PET-MAD-S 1.6 (machine-learned potential) run on RuCu3 (Pmmm) finished: Voigt–Reuss–Hill shear modulus = 62.90 GPa, E_VRH = 168.3 GPa, Poisson's ratio (Voigt–Reuss–Hill average) = 0.338, vL (polycrystal) = 5.077 km/s, transverse elastic wave velocity in the polycrystal = 2.513 km/s, Debye temperature derived from elastic moduli = 365.2 K
HSEsol run on GdSnN (P4/nmm), at 2 GPa finished: density of states within about 0.2 eV of the Fermi energy = 0.363 states/eV per atom, spin polarisation of the electronic states near the Fermi level = 31.43 %, largest local magnetic moment (spin contribution) = 6.912 μB
r2SCAN run on Cu2GaAlS3Se (No. 1), with the lattice vectors of Cu2InAlS3Se (remark: without LO-TO splitting) finished: highest-frequency Γ mode without LO–TO splitting = 394 1/cm
LDA run on NbNi2Si2 (I4/mmm) finished: density of states within about 0.2 eV of the Fermi energy = 0.560 states/eV per atom
GFN1-xTB (tight binding) run on Ga2Al2BP5 (No. 160) finished: cell volume per atom = 20.0 Å³ per atom
r2SCAN+D4 run on Al6PAs2Sb3 (P3m1) finished: formation enthalpy = -0.39 eV/atom
rVV10 run on SnMoS3Te (P3m1) finished: formation enthalpy = -0.44 eV/atom
PBEsol+SOC run on YMn2Si2 (No. 139), with the lattice vectors of ScMn2Si2 finished: magnetic moment = 0.64 μ_B/atom
PBEsol run on NiPdAu2In8 (No. 139) finished: lowest Γ-point phonon frequency excluding acoustic modes (imaginary reported as negative) = 61.10 1/cm
r2SCAN run on InAl4N5 (R-3m), at 12 GPa finished: lowest Γ-point phonon frequency excluding acoustic modes (imaginary reported as negative) = 131.8 1/cm, average lattice thermal conductivity at 300 K = 28.55 W/m-K, κL (⊥ c, 300 K) = 33.96 W/m-K, c-axis lattice thermal conductivity at 300 K = 17.73 W/m-K, lattice thermal conductivity (κxx + κyy + κzz)/3 at 300 K with one isotope per element = 28.59 W/m-K
HISS+SOC run on Cd4Zn2Se5Te (No. 156), at 1.5 GPa finished: calculated band gap Eg = 0.78 eV
PET-OMAD-S (machine-learned potential) run on Y2SSe2 (No. 71) finished: bulk elastic modulus = 54 GPa